Calculated properties

formula; system; theory; remark; energy to split into adsorbed clusters of 3 and 2 atoms [eV]
a 5-atom Ni cluster on TiN(111), with a full layer of O in the places of the next N; lowest form found, unreacted with the surface; RPBE; "the same calculation in r2SCAN+rVV10 missed its lab check; rests on an intact structure that is metastable against reacting with the surface; an idealized termination"; 2.28
Mo_5 adsorbed on pristine β-Mo2N(001); lowest form found, unreacted with the surface; DFT-PBEsol; "the same calculation in r2SCAN+rVV10 missed its lab check; rests on an intact structure that is metastable against reacting with the surface"; 1.86
Rh_5 cluster on 1L-MoSe2; lowest form found, unreacted with the surface; rev-vdW-DF2; "the same calculation in r2SCAN+rVV10 missed its lab check; rests on an intact structure that is metastable against reacting with the surface"; 2.51
a 5-atom Mo cluster on monolayer MoTe2; lowest form found, unreacted with the surface; DFT-PBEsol; "the same calculation in r2SCAN+rVV10 missed its lab check; rests on an intact structure that is metastable against reacting with the surface"; 4.42
5-atom Cu cluster on bare bixbyite In2O3(111); lowest form found, unreacted with the surface; DFT-PBEsol; "the same calculation in r2SCAN+rVV10 missed its lab check; rests on an intact structure that is metastable against reacting with the surface"; 0.86
clean RuO2(110) surface with an adsorbed Mo_5 cluster; lowest form found, unreacted with the surface; DFT-PBEsol; "the same calculation in r2SCAN+rVV10 missed its lab check; a much lower form may have been missed; a larger cell may hold a lower, longer shape; rests on an intact structure that is metastable against reacting with the surface; the slab's magnetism may be an artefact"; 1.64
clean TiC(100) surface with an adsorbed W_5 cluster; lowest form found, unreacted with the surface; r²SCAN+rVV10; "this method missed its lab check; rests on an intact structure that is metastable against reacting with the surface"; 3.84
Ta_5 cluster on 1L-MoS2; lowest form found, unreacted with the surface; rev-vdW-DF2; "the same calculation in r2SCAN+rVV10 missed its lab check; a much lower form may have been missed; rests on an intact structure that is metastable against reacting with the surface"; 4.81